{"formula": "Cr3 Mn1 Te8", "sg": "#166", "xc": "r2SCAN + SOC", "magnetic anisotropy constant K [MJ/m³]": -1.57, "magnetic anisotropy energy (MAE) [meV per magnetic atom]": -0.78, "spin magnetization [T]": 0.39}
{"formula": "In1 Pu2 Tc1", "sg": "#123", "xc": "r2SCAN", "Pu 6d orbital occupancy per atom": 2.4, "centre of gravity of the occupied Pu 6d states with respect to the Fermi energy [eV]": -2.19, "Pu 5f orbital occupancy per atom": 5.4, "centre of gravity of the occupied Pu 5f states with respect to the Fermi energy [eV]": -0.99, "Tc 4d orbital occupancy per atom": 5.9, "centre of gravity of the occupied Tc 4d states with respect to the Fermi energy [eV]": -2.16}
{"formula": "Al1 Ga3 Rh4 Y2", "sg": "#115", "xc": "r2SCAN", "mean net atomic charge of Y from Bader analysis [e]": 1.82, "mean net atomic charge of Rh from Bader analysis [e]": -1.45, "mean net atomic charge of Ga from Bader analysis [e]": 0.17, "mean net atomic charge of Al from Bader analysis [e]": 1.66}
{"formula": "Cl2 F4 Rb2 Rh1", "sg": "#139", "xc": "r2SCAN", "average volume per atom [Å³/atom]": 21}
{"formula": "Ca1 Co1 In6", "sg": "#123", "xc": "r2SCAN", "Co NQCC (absolute value) [MHz]": 16.5, "highest ν_NQR(Co) [MHz]": 3.53}
{"formula": "Al2 Cr1 O5", "sg": "#63", "xc": "r2SCAN+U", "Weiss temperature [K]": 7.6}
{"formula": "Na3 O4 Pa1", "sg": "#69", "xc": "r2SCAN", "effective hole mass parallel to b [m₀]": 1.2, "m_h* (∥ a) [m₀]": 3.3, "m_h* along c [m₀]": 4.4}
{"formula": "Na3 Pr2 Se6 Sm1", "sg": "#12", "xc": "r2SCAN+rVV10 shifted to the HSE06 gap", "remark": "4f levels left out", "calculated absorption onset relative to the band gap [eV]": 0.74, "energy at which direct absorption first reaches 10 per micrometre [eV]": 3.33, "α at 589 nm (direct transitions only) [per μm]": 0.00, "theoretical maximum power conversion efficiency of a 0.5 μm thick solar cell from direct absorption [%]": 1.9}